DFT results

formula  symmetry  case  theory  remark  result
RhPt2Al2  Cmmm  -  PBEsol  -  near-Fermi-level density of states (DOS, window half-width ≈ 0.4 eV) 0.273 states/eV per atom
Hg4SrBiAs  R3m  SL with (m, n) = (1, 1)  LAK  -  near-Fermi-level density of states (DOS, window half-width ≈ 0.4 eV) 0.328 states/eV per atom
ordered SrGe0.25Si0.75  Pmm2  -  HSE06  -  near-Fermi-level density of states (DOS, window half-width ≈ 0.4 eV) 0.286 states/eV per atom
Ca2Ag3Ga  R-3m  -  r2SCAN  -  near-Fermi-level density of states (DOS, window half-width ≈ 0.4 eV) 0.474 states/eV per atom
B2 CoGa  Pm-3m  -  mBEEF  -  near-Fermi-level density of states (DOS, window half-width ≈ 0.4 eV) 0.582 states/eV per atom
Co4Mn2GaSi  P4/mmm  SL with (m, n) = (1, 1)  LDA  -  near-Fermi-level density of states (DOS, window half-width ≈ 0.4 eV) 0.536 states/eV per atom; electron spin polarization in an energy window around EF 58.65 %; largest on-site spin moment 2.783 μ_B
BaTaO3  Pm-3m  -  r2SCAN  -  near-Fermi-level density of states (DOS, window half-width ≈ 0.4 eV) 0.234 states/eV per atom
FeNiZn4Cd2  P4/mmm  -  PBEsol  -  near-Fermi-level density of states (DOS, window half-width ≈ 0.4 eV) 0.505 states/eV per atom; electron spin polarization in an energy window around EF -31.39 %; largest on-site spin moment 2.223 μ_B
CoNiCu2  Imm2  -  LDA (VWN)  -  near-Fermi-level density of states (DOS, window half-width ≈ 0.4 eV) 1.070 states/eV per atom; electron spin polarization in an energy window around EF -56.45 %; largest on-site spin moment 1.467 μ_B
Ir2Rh4Al3Ga3  Pmmm  2 + 2 superlattice  r2SCAN+SOC  -  near-Fermi-level density of states (DOS, window half-width ≈ 0.4 eV) 0.352 states/eV per atom
YZn2AlGa  P4/nmm  SL with (m, n) = (1, 1)  TASK  -  near-Fermi-level density of states (DOS, window half-width ≈ 0.4 eV) 0.225 states/eV per atom
purple plague (AuAl2)  Fm-3m  -  r2SCAN  -  near-Fermi-level density of states (DOS, window half-width ≈ 0.4 eV) 0.288 states/eV per atom; Hill-averaged shear modulus GH 45.48 GPa; polycrystalline Young's modulus (Hill) 121.0 GPa; single-crystal elastic constant C11 161.8 GPa; single-crystal elastic constant C12 97.84 GPa; single-crystal elastic constant C44 57.55 GPa
HfZrCuAgSn4  Pmm2  SL with (m, n) = (1, 1)  MVS  -  near-Fermi-level density of states (DOS, window half-width ≈ 0.4 eV) 0.408 states/eV per atom
Mg2Pd3Au3  P21/m  SL with (m, n) = (2, 2)  PBEsol  -  near-Fermi-level density of states (DOS, window half-width ≈ 0.4 eV) 0.387 states/eV per atom
ZrGe  Pnma  -  HSE06  -  near-Fermi-level density of states (DOS, window half-width ≈ 0.4 eV) 0.235 states/eV per atom
HfFeIr2Co2Ga2  P-4m2  -  PBEsol  -  near-Fermi-level density of states (DOS, window half-width ≈ 0.4 eV) 0.529 states/eV per atom; electron spin polarization in an energy window around EF -36.74 %; largest on-site spin moment 2.710 μ_B
Mg2TaPt3  P4/mmm  -  LDA  -  near-Fermi-level density of states (DOS, window half-width ≈ 0.4 eV) 0.416 states/eV per atom
InAlNSb  P-4m2  -  r2SCAN  -  near-Fermi-level density of states (DOS, window half-width ≈ 0.4 eV) 0.246 states/eV per atom
MnSe  P63/mmc  -  PBEsol  not the ground state  near-Fermi-level density of states (DOS, window half-width ≈ 0.4 eV) 0.805 states/eV per atom; electron spin polarization in an energy window around EF -13.84 %; largest on-site spin moment 3.600 μ_B
Co2CuPtNi2Si6  Pm  1 + 1 superlattice  LDA  -  near-Fermi-level density of states (DOS, window half-width ≈ 0.4 eV) 0.461 states/eV per atom
WBC  P2/m  SL with (m, n) = (1, 1)  PBEsol  -  near-Fermi-level density of states (DOS, window half-width ≈ 0.4 eV) 0.305 states/eV per atom; Hill-averaged shear modulus GH 257.7 GPa; polycrystalline Young's modulus (Hill) 625.0 GPa; νH 0.213; speed of sound (longitudinal, polycrystalline) 7.391 km/s; polycrystalline transverse sound velocity 4.464 km/s
HfVSe4  P-3m1  2 + 2 superlattice  rev-vdW-DF2  -  near-Fermi-level density of states (DOS, window half-width ≈ 0.4 eV) 0.504 states/eV per atom; electron spin polarization in an energy window around EF 58.87 %; largest on-site spin moment 1.207 μ_B
Cu6TiIn  P21/m  2 + 2 superlattice  HSE06  -  near-Fermi-level density of states (DOS, window half-width ≈ 0.4 eV) 0.317 states/eV per atom
Nb2Cr3Co  R-3m  -  PBEsol  -  near-Fermi-level density of states (DOS, window half-width ≈ 0.4 eV) 1.352 states/eV per atom